Computed values

formula; system; theory; remark; segregation energy at the most favorable segregation site, referenced to the lowest-energy bulk Mo site (negative means segregation is favorable) [eV]
Ru at the Σ3 CSL twist boundary on the (110) plane of bcc Mo; 1.19 at/nm² of solute; DFT-PBEsol; the same calculation in r2SCAN missed its lab check; -0.40